With r²SCAN+rVV10, we obtain for the (010) surface of Ba2YbInSe5 (Cmc21) (ending in Se over InSe) a workfunction of 5.62 eV.